Calculated properties

At the r2SCAN+rVV10 level, a Co atom occupying a Ge lattice site in rutile germanium(IV) oxide (1 in 8) shows an energy of substitution of 2.5 eV.

According to PBEsol, Fe7Co in I4/mmm has a DOS near E$_F$ (about ±0.4 eV) of 0.872 states/eV per atom, a spin polarization P close to the Fermi level of 22.36 % and a maximum atom-resolved spin moment of 2.395 Bohr magnetons.

According to PBEsol, Ga$_4$Mn$_4$PdCo$_7$ in Immm (close pair) has a shortest Pd–Pd distance of 2.853 Å.

At the HISS level, the (100) surface of Sc4CS3 in I4/mmm (7.6 Å film) shows a theoretical energy band gap of 0.0 eV.